zinc-blende InP [F-43m, no. 216], iridium substituting for indium / r²SCAN+rVV10 / shortest Ir–P separation, defect charge +2 2.29 angstrom / off-center distance of the Ir dopant, charge state +2 0.05 angstrom / shortest Ir–P separation, defect charge +1 2.30 angstrom / off-center distance of the Ir dopant, charge state +1 0.03 angstrom / shortest Ir–P separation, defect charge 0 2.29 angstrom / off-center distance of the Ir dopant, charge state 0 0.16 angstrom